slab of Si(100)-(2×1) with each dimer atom capped by one H and 3.4 caps per nm² subsequently exchanged for Br, recoil ejection of SiBr from the surface, outward momentum normal to the surface imparted to the entire SiBr moiety, attached via 3 Si–Si bonds with its Si lying 2.07 Å beneath the topmost atom, 1.18 nm² simulation cell, 0 K
functional: r2SCAN molecular dynamics
remark: not checked against measurements; it's so stretched that it may come apart
estimated outward translational kinetic energy of emitted SiBr far from the surface, given a recoil of 19.03 eV: 7.69 eV